First-principles data

the aqueous cleavage of the Ti-N bond of Ti(NH2)3-NHTi(NH2)3 (a cluster model of a nitrogen-rich nitride of Ti) by F⁻ (explicit solvation by 3 further H2O, 1 mol dm⁻³ etchant, mechanism in which the metal first coordinates the new ligand) was studied in B3LYP-D4/C-PCM (remark: this method missed its lab check; rough, as its top isn't a saddle; the metal has fewer neighbors than in many solids, so may react far more easily than its film; the metal may hold too few waters; ωB97M-V's barriers on metals are below measured ones; forms with a further bridge, which can be much lower, were left out), where its G(top) − G(bottom) at 25 °C for the two points that set the ωB97M-V barrier equals 30.9 kJ/mol.
Si–Si bond rupture on H₂O attack in aqueous medium (silicon represented by the cluster Si(SiH₃)₂(OH)–SiH₃) (+3 explicit H2O, pure H2O, associative) was studied in B3LYP-D4/C-PCM (remark: this method missed its lab check), where its G(top) − G(bottom) at 25 °C for the two points that set the ωB97M-V barrier equals 113.7 kJ/mol.
the aqueous cleavage of the Si-O bond of Si(OH)-O at a corner of the cube Si8O12, whose other corners bear H (a cluster model of SiO2) by H3PO4 (3 additional explicit H₂O, etchant at 1 mol L⁻¹, associative reaction path) was studied in B3LYP-D4/C-PCM (remark: this method missed its lab check), where its G(top) − G(bottom) at 25 °C for the two points that set the ωB97M-V barrier equals 74.4 kJ/mol.
Within B3LYP-D4/C-PCM, the aqueous cleavage of the Ti-O bond of Ti(OH)3-OTi(OH)3 (a cluster model of TiO2) by H2PO4⁻ (3 further explicit waters, etchant at 1 mol/L, a path on which the metal first binds the new group) (remark: this method missed its lab check; the metal has fewer neighbors than in many solids, so may react far more easily than its film; the metal may hold too few waters; ωB97M-V's barriers on metals are below measured ones; forms with a further bridge, which can be much lower, were left out) is found to have a G(top) − G(bottom) at 25 °C for the two points that set the ωB97M-V barrier of 53.1 kJ/mol.